First-principles data

Formula, Space group, Method, Result
CsNaHfSe3, Cmcm, r2SCAN+rVV10, ΔHf -1.5 eV per atom
Ta2ZrN, P4/nmm, r2SCAN meta-GGA, Bader partial charge averaged over Zr sites 1.79 e; Bader partial charge averaged over Ta sites 0.08 e; Bader partial charge averaged over N sites -1.94 e
BiAu5, Cmmm, r2SCAN meta-GGA, Bader partial charge averaged over Au sites -0.16 e; Bader partial charge averaged over Bi sites 0.78 e
C17H9ClN2O2, P-1, r2SCAN+rVV10, average Bader volume of C 9.8 Å^3; average Bader volume of H 6.1 Å^3; average Bader volume of O 18.9 Å^3; average Bader volume of N 13.4 Å^3; average Bader volume of Cl 29.8 Å^3